r2SCAN+rVV10 predicts that GaRbTe₂ (space group C2/m) has a calculated minimum direct band gap of 2.03 eV.